r2SCAN+rVV10 predicts that layered hexagonal (held flat) AlN with Mg on 8.33% of the cation sites and Zr on 8.33% of the cation sites (clamped to the wurtzite phase's (0001) plane at -3% biaxial strain, one quasi-random Al40Mg4Zr4N48 cell) has an average AIM (Bader) charge of Al of 2.52 e, an average AIM (Bader) charge of Mg of 1.69 e, an average AIM (Bader) charge of Zr of 2.28 e and an average AIM (Bader) charge of N of -2.43 e.